First-principles data

## ZrMoN2 (P-6m2, no. 187)
SCAN results
near-Fermi-level density of states (DOS, window half-width ≈ 0.2 eV): 0.359 states/eV per atom
average electron speed at the Fermi level: 4.522 10⁵ m/s

## SnGe2Te3 (Cm, no. 8)
HSE06@PBE results
theoretical bandgap energy: 0.5 eV

## GeSiCSn (Pmm2)
rSCAN results
near-Fermi-level density of states (DOS, window half-width ≈ 0.2 eV): 0.242 states/eV per atom
average electron speed at the Fermi level: 8.905 10⁵ m/s

## Ga2Al4AsPSb4 (P3m1, no. 156), -2.4% biaxial strain in the (0001) plane
PBE results
strain perpendicular to the (0001) plane: 1.196 %

## SnGe2Si3N8 (Pm), at 15 GPa
r²SCAN results
longest Si–neighbour distance in the first coordination sphere: 1.767 Å
ΔV/V: -8.191 %

## c-boron arsenide, +1.12% shear strain between [110] and [001]
PBEsol results
remark: doubtful
effective mass of electrons: 0.29 mₑ

## alpha-MoSi2 (I4/mmm)
PET-OMat-S (machine-learned potential) results
shear modulus (VRH average): 164.0 GPa
Young's modulus (Voigt–Reuss–Hill average): 387.4 GPa
ΔE (vs. P6222 phase): -39.84 meV per atom
lab value: shear modulus 164.8 GPa (tetragonal, about 95% dense, 5.991 g/cc), Young's modulus 407 GPa (ceramic, sintered)

## YP2 (P6/mmm, no. 191)
PBEsol results
near-Fermi-level density of states (DOS, window half-width ≈ 0.2 eV): 0.395 states/eV per atom
average electron speed at the Fermi level: 9.484 10⁵ m/s